α-cristobalite SiO₂(101) with a single-silanol density of 4.9 nm⁻², reaction O-SiH3* + Me2NNH2 → O-SiH2(NHNMe2)* + H2 (co-reactant's ligand exchange; following O-H* + SiH3(NiPr2) → O-SiH3* + HNiPr2; the grafted Si is bonded to one O of the surface), slab area 1.63 nm² per cell by HSE06-D3(BJ)//r2SCAN+rVV10 with a CCSD(T) cluster correction (remark: r2SCAN+rVV10 missed its lab check on barriers) => Ea (from the adsorbed state) 1.71 eV, ΔETS (vs. separated reactants) 0.77 eV, Ea,rev (from adsorbed products) 1.72 eV
dimer-reconstructed Si(100)-(2×1) surface with each dimer atom capped by one Cl, etch step Cl(g) → Cl (on its neighbour Si), with none of the surface's bonds parted (the first reaction of Cl• near the Si-Si back bond of (*O)(*Si)(*SiCl)SiCl; O inserted in one of its back bonds), 1.18 nm^2 surface supercell by HSE06-D3(BJ)//r2SCAN+rVV10 (remark: this method missed its lab check on barriers; another bond may react more easily; its electronic state is in doubt; semilocal DFT tends to lower or remove radicals' barriers; the etchant has already bound at the start; the path was followed in a higher electronic state; the saddle may be that of another motion) => activation barrier relative to the initial state 0.44 eV
hydroxylated m-HfO₂(1̄11) with 2.3 terminal and 2.3 bridging OH per nm², reaction O-H* + AlHMe2 → O-AlMe2* + H2 (first ligand exchange), slab area 1.31 nm² per cell by rev-vdW-DF2//r2SCAN+rVV10 (remark: r2SCAN+rVV10 missed its lab check on barriers) => Ea (from the adsorbed state) 0.77 eV, ΔETS (vs. separated reactants) -1.54 eV, Ea,rev (from adsorbed products) 1.41 eV
SnO₂ (amorphous), reaction Sn-O + H2O → Sn-OH + H-O of one molecule with one Sn-O bond, representative scissile bond of 2.05 Å, attacked Sn center 6-fold coordinated by O, departing O 3-fold by Sn, angled 102° and 130° from that bond by r2SCAN+rVV10 (remark: barely checked against measurements; a learned potential made the glass; other bonds change too; probably about 0.2 eV too low, to judge by coupled cluster on molecules; the search is unsure in glasses with a metal; includes the molecule's move from another atom, where it may react more easily; the attacked bond doesn't fully break) => reaction barrier measured from the molecule's most stable state beside the bond 0.09 eV
otherwise adsorbate-free InP(110) surface, reaction AsHC(CH3)3* → AsH* + H* + CH2C(CH3)2(g) (β-hydride elimination; the group's β H atom goes to a surface P atom that is bonded to its site) at two bonded surface atoms (In-AsHC(CH3)3 and P-H), periodic surface cell, 1.47 nm² by RPBE//r2SCAN+rVV10 (remark: not checked against measurements; a lower path may exist) => activation energy Ea 2.33 eV, activation energy of the reverse reaction starting from the adsorbed products 0.80 eV
β-Si3N4(0001) with 6.0 Cl and 6.0 NH per nm², etch step (*N)2(*NH)SiCl + HF(g) + H2O(g) → (*N)2SiClF + *NH2 + H2O(g) (HF breaking the Si-N back bond (to *NH), with H2O as the proton's relay), 1.50 nm² cell by RPBE//r2SCAN+rVV10 (remark: r2SCAN+rVV10 missed its lab check on barriers; a lower path may exist; the path runs on past a lower adduct) => energy barrier from the adsorbed reactants to the transition state 3.04 eV, ΔETS vs. isolated reactants 2.79 eV, activation barrier in the backward direction from an intermediate 1.66 eV
2×1-reconstructed clean Ge(001), reaction PCl3(g) → PCl2* + Cl* (dissociative adsorption; the two halves go to facing atoms of two dimer rows) at whichever two nearby dimer atoms give the lowest path (bare Ge and bare Ge), periodic surface cell, 2.56 nm² by r2SCAN+rVV10 (remark: this method missed its lab check on barriers; no saddle was found; the barrier from the intact adsorbed state is unknown) => activation barrier from the start of the path 0.00 eV
amorphous Ta₂O₅ with a surface OH concentration of 4.7 per nm², reaction O-Ta(NtBu)(NEt2)2* + H2O → O-Ta(NtBu)(NEt2)(OH)* + HNEt2 (co-reactant's ligand exchange; following O-H* + Ta(NtBu)(NEt2)3 → O-Ta(NtBu)(NEt2)2* + HNEt2; the grafted Ta is bonded to one O of the surface), periodic surface cell, 1.27 nm² by HSE06-D3(BJ)//r2SCAN+rVV10 (remark: r2SCAN+rVV10 missed its lab check on barriers; one patch of a glass that a learned potential made; the starting surface has a lower form) => activation barrier from the adsorbed state 0.39 eV, energy of the transition state above the separated reactants -0.32 eV, activation energy of the reverse reaction starting from the adsorbed products 0.79 eV, max(Ej − Ei) over all states i and later states j of the reaction path, including the desorbed state 0.77 eV
Ni (111) surface, no adsorbates, etch step HF(g) → F (on 3 Ni) + H (on 3 Ni) (HF breaking its H-F bond), 0.83 nm^2 surface supercell by RPBE//r2SCAN+rVV10 (remark: not checked against measurements) => intrinsic activation energy (relative to the adsorbed reactant) 0.63 eV, ΔETS (relative to the separated reactants) 0.76 eV, reverse barrier 0.91 eV, overall energy barrier (largest energy rise from any state to any later state) 0.76 eV
hydroxylated TiO₂ (anatase) (001), 4.7 terminal OH/nm^2, reaction O-H* + ZrCl4 → O-ZrCl3* + HCl (first ligand exchange), periodic surface cell, 1.28 nm² by ωB97M-V//r2SCAN+rVV10 (remark: r2SCAN+rVV10 missed its lab check on barriers) => activation barrier from the adsorbed state 1.02 eV, energy of the transition state above the separated reactants -0.57 eV, max(Ej − Ei) over all states i and later states j of the reaction path, including the desorbed state 1.21 eV
fluorine-passivated α-Al₂O₃(0001) with 10.2 fluorine atoms per nm², ligand transfer F* + AlCl2(CH3) → Cl* + AlFCl(CH3), which hands Cl to a top Al atom (originally bonded to 2 O and 2 F), 1.37 nm^2 surface supercell by RPBE//r2SCAN+rVV10 (remark: r2SCAN+rVV10 missed its lab check on barriers; a higher saddle may lie on the way; a lower path may exist; the starting site has a lower form) => intrinsic activation energy (relative to the adsorbed reactant) 0.70 eV, ΔETS (relative to the separated reactants) 0.04 eV, Ea,rev (from the adsorbed products) 0.20 eV
unpassivated W(110) surface, reaction OH* → O* + H* (ligand's decomposition on a metal; following H2O → OH* + H), periodic surface cell, 1.13 nm² by rev-vdW-DF2//r2SCAN+rVV10 (remark: not checked against measurements) => activation energy Ea 0.55 eV, reverse barrier 1.77 eV